1. T-phase (P42/nmc) HfO₂ (112) film with 8 layers of metal ions and vacuum on both sides, indexed on a 3.6 × 3.6 × 5.2 Å cell, with 1 H2O taken up on each face per 36 Å² cell: r2SCAN+rVV10 (remark: not checked against measurements; it may have no barrier to the lower form; only metastable) average bond length in cation layer 1 from the surface (averaged over both surfaces) 2.073 angstrom, average bond length in cation layer 2 from the surface (averaged over both surfaces) 2.102 angstrom, average bond length in cation layer 3 from the surface (averaged over both surfaces) 2.145 angstrom, average bond length in cation layer 4 from the surface (averaged over both surfaces) 2.132 angstrom
2. a free-standing (-111) film of 5 cation layers cut from monoclinic (P21/c) Hf0.5Zr0.5O2, Hf and Zr in alternate planes, with 4 × (O replaced by NH) on each face per 44 Å² cell: r2SCAN+rVV10 (remark: not checked against measurements) average bond length in cation layer 1 from the surface (averaged over both surfaces) 2.146 angstrom, average bond length in cation layer 2 from the surface (averaged over both surfaces) 2.145 angstrom, average bond length in cation layer 3 from the surface (averaged over both surfaces) 2.131 angstrom